Calculated properties

Within PET-OMat-S+D3(BJ) (machine-learned potential), Zr₃Si₃N₈ (R3, rhombohedral) is found to have a bulk modulus of 155 GPa.
Within DFT (PBEsol), WNbSi4 (P4/mmm) is found to have a volume of 13.9 Å³/atom.
Within DFT (PBE), an ultrathin sheet of ZrTiSnS₆ is found to have a calculated band gap of 0.78 eV.
Within CHGNet 0.3.0+D3(BJ) (machine-learned potential), monoclinic GaAlO₃ (under uniaxial strain of +1.6% in the [100] direction) is found to have a volume of 10.3 Å³/atom.
ScCu2GaO4 (P-3m1) (+1.5% biaxial strain in the (0001) plane) was studied in PBEsol+U (remark: doubtful), where its hole mass (harmonic mean over directions) equals 3.785 m_e.
Within DFT (PBE), Zr₃GeO₈ (Pmmm, orthorhombic) (under uniaxial strain of +1% in the [010] direction) is found to have a mean electron effective mass of 0.34 m_e.
MgZn2O3 (P3m1) (-0.75% biaxial strain in the (10-10) plane) was studied in rigid-ion Morse (force field), where its volume equals 11.7 Å³/atom.
Within DFT (PBEsol), PdAgCu₂ (P4/mmm, tetragonal) (under biaxial strain of -1.5% in the (001) plane) is found to have a volume of 13.4 Å³/atom.
Within DFT (PBE), LiIrZn₂ (Fm3̄m, cubic) is found to have a formation energy of -0.32 eV/atom.
Within PBE+D3(BJ), Se₃Cl₂ (P2₁/c, monoclinic) (under uniaxial strain of -1.2% in the [100] direction) (remark: doubtful) is found to have a mean electron effective mass of 0.91 m_e.
Within DFT (PBE), ordered Cd₀.₅Zn₀.₅S (R3m, rhombohedral) (remark: without LO-TO splitting) is found to have a highest zone-center phonon frequency of 308 cm-1.
CrSnO₄ (Cmmm, orthorhombic) was studied in BLYP, where its net magnetic moment equals 0.33 μB/atom.